DFT results

Compound, Space group, Case, Method, Decohesion energy without relaxation at a separation of 0.25 Å beyond the equilibrium interplanar spacing [J m-2], Decohesion energy without relaxation at a separation of 0.32 Å beyond the equilibrium interplanar spacing [J m-2], Decohesion energy without relaxation at a separation of 0.45 Å beyond the equilibrium interplanar spacing [J m-2], Decohesion energy without relaxation at a separation of 0.65 Å beyond the equilibrium interplanar spacing [J m-2], Decohesion energy without relaxation at a separation of 0.9 Å beyond the equilibrium interplanar spacing [J m-2], Decohesion energy without relaxation at a separation of 1.4 Å beyond the equilibrium interplanar spacing [J m-2]
Ir, Fm-3m, "cleavage through a sheet of interstitial H in the (111) plane, 15.63 H per nm² or 1 per primitive cell of the plane, neutral cell, cut between atomic planes 2.22 Å apart", r2SCAN, 0.304, 0.433, 0.668, 0.972, 1.237, 1.518